With r2SCAN+rVV10, we obtain for a neutral Co-on-Al antisite in cobalt aluminate spinel (28-atom cell, from the pure elements) (remark: doubtful: it includes the strain energy of another functional's geometry) an E_form of 5.80 eV. With DFT-PBEsol, we obtain for a neutral Ti-on-Zr antisite in ordered Zr0.75Ti0.25N in Pm-3m (32-atom cell, from the pure elements) an E_form of 0.27 eV. Calculations on a neutral vacancy on the Ta sublattice in Nb2TaTiN4 in P3m1 (32-atom cell, from the pure elements) with DFT-PBEsol yield an E_form of 3.74 eV. Calculations on a neutral Co-on-Ni antisite in CoNiSi4 in P4/mmm (24-atom cell, from the pure elements) with DFT-PBE yield an E_form of -0.25 eV.